Computed values

Within RPBE at r2SCAN's lattice, the germanium–phosphorus complex (Ge_{Ga}–P_{N}) in alpha-GaN (charge +1, Cs symmetry, local vibrational mode: the 3rd highest of 3, in a phonon gap) (remark: its lab check passed, but had no case like this) is found to have a harmonic wavenumber of 461 cm^-1.
Within RPBE//rev-vdW-DF2, the reaction HI* → H* + I* on Mo(110) precovered with 4.5 N(CH3)2 per nm² (1.12 nm² cell) (remark: not checked against measurements; the layer rearranges into a higher form than its reference, and a lower one may exist) is found to have a reaction energy relative to isolated adsorbed species, without coadsorbate interactions of -2.23 eV.
Within LAK + defect scattering theory, the rearranged defect originating from C_Al in Al5 Mo1 (space group R-3c, No. 167) (relaxed from the 12c Al position) (remark: not checked against measurements; a host atom left its site as it relaxed; another form has nearly the same energy) is found to have a direction-averaged residual resistivity per atomic percent in the dilute limit of 53.6 μΩ cm per at.%.
An O atom (bonded to 3 In; to 4 In without the defect; 2.54 Å from the defect) at an O vacancy (charge +2; the missing O was bonded to 3 In; nearest metals In at 2.2 Å, In at 2.4 Å, In at 2.6 Å, In at 3.0 Å and In at 3.4 Å) in In2O3 (amorphous) was studied in HSE06 on r2SCAN geometries (remark: such values missed their lab check; a learned potential made the glass), where its ¹⁷O quadrupole coupling C_Q (eQV_zz/h) equals 4.56 MHz.